crystal	symmetry	system	functional	remark	result
Ag3In3SnSb	Pm	-	PET-OMAD-S (machine-learned potential)	without LO-TO splitting	highest optical phonon frequency at Γ 155 cm⁻¹
Mn6IrPd	P-6m2	+1.6% uniaxial strain along [0001]	LDA (VWN)	-	density of electronic states g(E) within roughly 0.2 eV on either side of the Fermi level 0.798 states/eV per atom
trigonal BN6Sc2Y3	P3m1	-	DFT-HSE06	-	calculated E_g (direct) 1.907 eV
rhombohedral CoLuMnO4	R3m	-	PET-OMat-S (machine-learned potential)	-	average volume per atom 12.4 Å³/atom
monoclinic MgO5Zn4	Cm	under biaxial strain of +1% in the (100) plane	DFT-PBE	-	average volume per atom 12.5 Å³/atom
MnFePt6	P4/mmm	-	DFT-r2SCAN	-	density of electronic states g(E) within roughly 0.2 eV on either side of the Fermi level 0.536 states/eV per atom; spin polarization around the Fermi energy 13.04 %; maximum local spin moment 4.195 μ_B
GeSiCSn	Cm	-	DFT-PBE	-	density of electronic states g(E) within roughly 0.4 eV on either side of the Fermi level 0.183 states/eV per atom
orthorhombic NbSb2Ta	Imm2	under biaxial strain of +1.6% in the (100) plane	DFT-PBEsol	-	average volume per atom 20.9 Å³/atom
orthorhombic CoLaMn	Imma	-	MACE-MPA-0 (machine-learned potential)	-	average volume per atom 17.8 Å³/atom
B20 AlPt	P213	-	LAK	doubtful	density of electronic states g(E) within roughly 0.2 eV on either side of the Fermi level 0.158 states/eV per atom
cubic iron monoaluminide	Pm-3m	under biaxial strain of +1% in the (110) plane	DFT-PBEsol	doubtful	ε_⊥ (normal to the (110) plane) -0.527 %
tetragonal Ir4PtRuSi6	I-42m	-	PET-OMat-S (machine-learned potential)	doubtful: it relaxed to a cell whose proportions differ from the given one's by over 8%	average volume per atom 15.9 Å³/atom
trigonal Mg3SSe2	P-3m1	-	DFT-r2SCAN	-	hole effective mass (harmonic mean over directions) 0.456 m0
cubic CaMoO6Pb2	Fm-3m	-	DFT-PBEsol	without LO-TO splitting	highest optical phonon frequency at Γ 836 cm⁻¹
orthorhombic MoS8Ta2W	Pmm2	under biaxial strain of -2% in the (010) plane	PBE+D3(BJ)	-	density of electronic states g(E) within roughly 0.4 eV on either side of the Fermi level 0.428 states/eV per atom
NaLiTa2O6	Pmm2	-	DFT-PBEsol	-	electron effective mass m* 0.46 m0
trigonal Mg6O4SSe	P-3m1	-	PBE+D3(BJ)	-	formation energy per atom -1.98 eV per atom
monoclinic Al2Ga3InP6	Cm	-	WC	-	hole effective mass (harmonic mean over directions) 0.310 m0
orthorhombic AlGaPSb	I212121	-	WC	-	hole effective mass (harmonic mean over directions) 0.135 m0
BaAg2PAs	I4mm	-	SevenNet-0 (machine-learned potential)	-	average volume per atom 22.9 Å³/atom
orthorhombic hafnium germanate	Cmmm	-	DFT-PBEsol	-	hole effective mass (harmonic mean over directions) 1.649 m0; Voigt–Reuss–Hill shear modulus 115.8 GPa; Hill-averaged Young's modulus 297.1 GPa; Hill-averaged Poisson ratio 0.283; longitudinal acoustic velocity (polycrystalline average) 6.921 km s⁻¹
orthorhombic Si4TiW	Amm2	-	MACE-MPA-0 (machine-learned potential)	doubtful: it relaxed to a cell whose proportions differ from the given one's by over 8%	min. optical phonon freq. at Γ (imag. as negative) 95.79 cm⁻¹
tetragonal AsBaPPd2	P4mm	+3% shear deformation between [001] and [100]	DFT-PBEsol	-	density of electronic states g(E) within roughly 0.2 eV on either side of the Fermi level 0.394 states/eV per atom; strain-induced change in total energy 1.602 meV/atom; stress in shear 0.870 GPa
α-quartz SiO2	P3221	-	WC	doubtful: it includes the strain energy of another functional's geometry	energy per atom referenced to the C2/c structure -0.73 meV/atom
rhombohedral AlInSb2	R3m	-	DFT-PBEsol	doubtful: the gap is so narrow that the bands may be crossed or inverted	calculated E_g (direct) 0.127 eV
ScGa2AlO6	Cm	+1.5% biaxial strain in the (100) plane	DFT-HSE06	-	calculated bandgap 4.32 eV
rhombohedral Mn5S4Se	R3m	at the lattice parameters of Cd5S4Se	DFT-PBEsol	doubtful: the gap is so narrow that the bands may be inverted	electron effective mass m* 2.26 m0
monoclinic Al3InO6	Cm	-	MACE-MPA-0 (machine-learned potential)	-	average volume per atom 10.7 Å³/atom
hexagonal C4Mo2TaW	P-6m2	-	r2SCAN+rVV10	doubtful: it includes the strain energy of another functional's geometry	formation energy per atom -0.12 eV per atom
Mo3SeTe7V	-	atomically thin sheet	PBE+D3(BJ)	-	mean nearest-neighbour (NN) spacing 2.689 angstrom; distance between the outermost atomic planes 10.54 angstrom; unit cell dimension a 3.385 angstrom; unit-cell parameter b 6.248 angstrom; mean distance between the vanadium site and the 8 closest atoms 2.729 angstrom
monoclinic Ge2HfN8Si3	Cm	under uniaxial strain of +2.4% in the [001] direction	DFT-PBEsol	-	longest Hf–X distance (X = first-shell neighbor) 2.129 angstrom; mean transverse strain ε_trans -0.443 %
MgZnPt6O8	Pm-3	-	MACE-MPA-0 (machine-learned potential)	-	bulk modulus B_0 194 GPa